1. hexagonal zirconium dibromide (P6_3/mmc, no. 194): r2SCAN+D4 net spin moment 0.00 μB per atom
2. rhombohedral BaCdSnP2 (R-3m, no. 166): r2SCANh net spin moment 0.00 μB per atom
3. tetragonal Ag3Sb3Te2 (P4/mmm, no. 123): DFT (r2SCAN) net spin moment 0.00 μB per atom
4. monoclinic NaCaHgAlS4 (Pc, no. 7): DFT-PBEsol net spin moment 0.00 μB per atom
5. GaAlBi2 (I-42d): r2SCAN+rVV10 net spin moment 0.00 μB per atom
6. Cu4Zn3Al (Im-3m): DFT (r2SCAN) net spin moment 0.00 μB per atom
7. monoclinic Zr2TiS3Cl3 (P2_1/m, no. 11): r2SCAN+rVV10 (remark: the magnetic order is undecided) net spin moment 0.00 μB per atom
8. tetragonal ordered Ba0.5Sr0.5VO3 (P4/mmm, no. 123): DFT (r2SCAN) net spin moment 0.20 μB per atom
9. cubic Sr2GaGeO6 (Fm-3m, no. 225): r2SCAN+rVV10 (remark: the magnetic order is undecided) net spin moment 0.10 μB per atom
10. AlB2-type manganese diboride (P6/mmm, no. 191): DFT (r2SCAN) net spin moment 0.00 μB per atom [experimental value: saturation moment per atom = 0.0833 μB (AlB2 type, bulk magnetic measurements)]
11. Ca2VO3 (P-3m1): r2SCAN+U net spin moment 0.00 μB per atom
12. triclinic PbSnC4N2H16I4Br2 (P1, no. 1): optB86b-vdW net spin moment 0.00 μB per atom
13. cubic GaCr2Te4 (Fd-3m, no. 227): DFT (r2SCAN) net spin moment 0.95 μB per atom
14. monoclinic Lu2MgTiO6 (P2_1/c, no. 14): DFT (r2SCAN) net spin moment 0.00 μB per atom
15. rhombohedral Na2NiBeGa4As3 (R3m, no. 160): DFT-PBEsol net spin moment 0.00 μB per atom
16. tetragonal BeGeP2 (P-4m2, no. 115): DFT (r2SCAN) net spin moment 0.00 μB per atom